Computed values

* single Li atom on free-standing monolayer 1H-TaS2 with a single Ta vacancy, relaxed adsorbed position, 47 atoms per periodic cell of the sheet: rev-vdW-DF2 work function on the adatom side of the sheet 5.52 eV
* interstitial H at the metastable form of the coincidence interface of NiAl(110) with N-terminated wurtzite AlN(000-1), 1 solute per 0.93 nm², 8:11 surface unit cell match, twist angle 12.4°, AlN strain 3.7% and -2.7%: r2SCAN meta-GGA (remark: not checked against measurements; an idealized interface, with no sites tried inside the AlN; the clean interface may be only metastable; the conductor would break within itself first; the fracture surfaces are metastable; includes a transfer of charge that parted faces wouldn't have) ΔE_FS of an interstitial solute, bulk NiAl site to AlN fracture surface (negative if bound) -3.22 eV